First-principles data

WNbS₂Se₂ in P6̄m2, no. 187, Nb_W⁰ center, pure-element reservoirs, 24-atom supercell / PET-OMAD-S (machine-learned potential) (remark: doubtful: it includes the strain energy of another functional's geometry) / E_f -1.22 eV
BaSr4 in R-3m, neutral Sr vacancy (next to 3 Ba and 9 Sr), 35-atom cell, Sr-rich / GGA-PBEsol / E_f 1.09 eV
palladium cadmium arsenide Pd₅CdAs in P4/mmm, no. 123, Cdᵢ⁰ center, pure-element reservoirs, 28-atom supercell / r²SCAN / E_f 0.88 eV
CuAl2-type CrSb₂, v_Cr⁰ center, 24-atom host supercell, Cr-rich regime / PET-OMat-S (machine-learned potential) / E_f 0.16 eV
ordered Bi₂Se₁.₅Te₁.₅ in Cm, no. 8, Se_Bi⁰ center (site 1 of 4), pure-element reservoirs, 30-atom supercell / PET-OMat-S+D3(BJ) (machine-learned potential) / E_f 1.86 eV
In₂AlPAs₂ in Cm, no. 8, v_P⁰ center, pure-element reservoirs, 36-atom supercell / vdW-DF-cx (remark: doubtful: it includes the strain energy of another functional's geometry) / E_f 2.60 eV
Co-Pt-Ni compound CoPt₂Ni in P2/m, no. 10, v_Pt⁰ center (site 1 of 2), pure-element reservoirs, 32-atom supercell / GGA-PBEsol / E_f 2.19 eV
Ca-In compound CaIn₂ in P6₃/mmc, no. 194, Ca_In⁰ center, 36-atom host supercell, In-rich regime / PET-MAD-S 1.6 (machine-learned potential) / E_f 3.17 eV
ordered Ga₀.₅Al₁.₅O₃ in R3, no. 146, Ga_Al⁰ center (site 2 of 3), pure-element reservoirs, 40-atom supercell / r²SCAN (remark: doubtful: it includes the strain energy of another functional's geometry) / E_f 3.14 eV
ordered Si₂.₅Ge₀.₅C₂ in Cm, no. 8, v_C⁰ center (site 3 of 4), pure-element reservoirs, 30-atom supercell / BLYP (remark: doubtful: it includes the strain energy of another functional's geometry) / E_f 2.57 eV
MoReS₃Se in P3m1, no. 156, v_Re⁰ center, pure-element reservoirs, 24-atom supercell / PBE+D3(BJ) (remark: doubtful: the reference from which the result counts may be unsound) / E_f 1.28 eV
ordered KCl₀.₆Br₀.₄ in C2/m, no. 12, v_Br⁰ center, pure-element reservoirs, 30-atom supercell / PBE+D3(BJ) (remark: doubtful: it includes the strain energy of another functional's geometry) / E_f 4.60 eV